Compound; Space group; System; Functional; Remark; Result
one H substituting for O in amorphous In-Ga-Zn oxide (In:Ga:Zn = 1:3:2); -; Ga–H–In bridge in charge state +1, Ga–H 1.71 Å, H–In 2.00 Å, min. H···O separation 2.52 Å; r2SCAN; "a learned potential made the glass; this method's wavenumbers just missed their lab check"; "highest-frequency H vibrational mode (harmonic) 1441 cm-1; Bader charge of H -0.48 e"
aqueous cleavage of the Si-O bond of SiF-O at a corner of the cage Si4O6, whose other corners bear H (a cluster model of SiO2) by H3PO4; -; 3 additional explicit H₂O, etchant at 1 mol L⁻¹, associative reaction path; ωB97M-V/SMD//B3LYP-D4; "this method missed its lab check; the change with temperature is unreliable"; "Gibbs free energy barrier at 80 °C (largest rise from the reactants or any preceding minimum) 47.8 kJ mol⁻¹; base-10 logarithm of the per-bond Eyring rate in s⁻¹ at 80 °C and an etchant concentration of 1 mol L⁻¹ 5.8; Gibbs free energy barrier at 160 °C (largest rise from the reactants or any preceding minimum) 64.6 kJ mol⁻¹; base-10 logarithm of the per-bond Eyring rate in s⁻¹ at 160 °C and an etchant concentration of 1 mol L⁻¹ 5.2"
Ti(OMe)4 adsorbed on bare CoSi2(111), ending in a Si-Co-Si trilayer; -; adsorbed without dissociation, 0.91/nm²; r2SCAN+rVV10; "not checked against measurements; counts from the monomer, though the vapour can be largely dimers"; E_ad (negative values indicate attraction to the surface) -2.90 eV
Si–N bond-breaking reaction between HF2⁻ and a cluster mimicking silicon nitride (Si(NH2)3-NH2) under aqueous conditions; -; 3 additional explicit H₂O, etchant at 1 mol L⁻¹, associative reaction path; LC-ωPBE-D3(BJ)/SMD//B3LYP-D4; this method missed its lab check; "relative Gibbs energy of the pre-reactive complex (25 °C, separated reactants as zero) 14.5 kJ mol⁻¹; Gibbs free energy of the first transition state (Si-F bond formation) relative to the separated reactants at 25 °C 33.1 kJ mol⁻¹; relative Gibbs energy of intermediate 1 (adduct, 25 °C, separated reactants = 0) -22.3 kJ mol⁻¹; Gibbs free energy change from the separated reactants to the second intermediate, an adduct, at 25 °C -22.6 kJ mol⁻¹; ΔG(isolated reactants → transition state 2) for cleavage of the Si–N bond at 25 °C 5.3 kJ mol⁻¹; Gibbs free energy change from the separated reactants to the product complex at 25 °C -60.5 kJ mol⁻¹"
hydroxyl-covered monoclinic HfO2(-111) with OH densities of 2.3 nm⁻² (terminal) and 2.3 nm⁻² (bridging); -; "F atom (bonded to Hf of the surface; accepting an H bond from O) of reacted NF3 (split into FN (on O) and 2 × F (on Hf)), surface concentration Γ = 0.76 nm⁻²"; r2SCAN ΔSCF on r2SCAN+rVV10 geometries; "not checked against measurements; other products may be lower"; "ΔE_B(F 1s) relative to N-bonded F in NF3 gas -6.18 eV; F 1s initial-state shift vs. N-bound F in NF3(g) -4.33 eV; F 1s core-level shift minus its initial-state part, relative to F bonded to N in gas-phase NF3 -1.85 eV"
homogeneous gas-phase protolytic reaction between MoF6 and HI producing MoF5I and HF; -; -; ωB97M-V//ωB97X-D3(BJ); -; "Eckart tunnelling correction κ for the highest-energy TS at 100 °C 1.6; Eckart tunnelling correction κ for the highest-energy TS at 200 °C 1.4; Eckart tunnelling correction κ for the highest-energy TS at 300 °C 1.2; Eckart tunnelling correction κ for the highest-energy TS at 400 °C 1.2"
clean Si(001)-2×1 with +1.5% in-plane biaxial strain; -; neutral Sb atom on Si's site, 2.44 nm² surface cell; rev-vdW-DF2//r2SCAN+rVV10; r2SCAN+rVV10 missed its lab check; layer-9-to-layer-6 segregation energy, negative values favour segregation -0.11 eV
OH-covered a-InGaZnO4 with 6.9 OH nm⁻²; -; "reaction O-H* + O-Ti(OiPr)3* → (O)2Ti(OiPr)2* + iPrOH (later ligand exchange; following O-H* + Ti(OiPr)4 → O-Ti(OiPr)3* + iPrOH; the grafted Ti is bonded to one O and one OH of the surface), 1.16 nm² surface cell"; HSE06-D3(BJ)//r2SCAN+rVV10; "r2SCAN+rVV10 missed its lab check on barriers; a higher saddle may lie on the way; one patch of a glass that a learned potential made"; "barrier height 0.64 eV; backward barrier from the adsorbed products 0.61 eV; overall kinetic barrier for reaction and desorption (largest cumulative climb between any state and a later one) 0.90 eV"
α-AlF3; R-3c; interstitial Mg; r2SCAN; -; Q_Bader(Mg), q = +2 1.81 e
the gas-phase reaction SiCl3(CH2CH2CH3) + SiH(NH2)3 → SiHCl2(CH2CH2CH3) + SiCl(NH2)3; -; "second reactant: a molecular model of a hydride on nitride; surface modeled: silicon nitride"; ωB97X-D3(BJ); -; "ΔS of reaction at 1 bar and 298 K 3.0 J/(mol K); reaction zero-point energy change ΔE_ZPE 0.7 kJ mol⁻¹"
monoclinic ZrO2; P21/c; Mn on Zr's site, in its lowest form at each charge; r2SCAN; "the supercell may bias an open shell's anisotropy; not checked against measurements"; "slope of defect formation energy vs. (001) biaxial tensile strain, charge state -1, Fermi level at VBM 26 meV/%; dE_f/dε (uniaxial stress ∥ [100], tensile ε > 0, q = -1, E_F = E_VBM) -35 meV/%"
clean W(110) surface; -; full inhibitor layer of 2,2,6,6-tetramethyl-3,5-heptanedione (enol) (bound by Hthd → C11H19O2* + ½ H2), in-plane cell area 1.48 nm², areal density of 1.3 molecules/nm²; r2SCAN+rVV10; this form may be reached only by further steps; electronic work function (eWF) 3.40 eV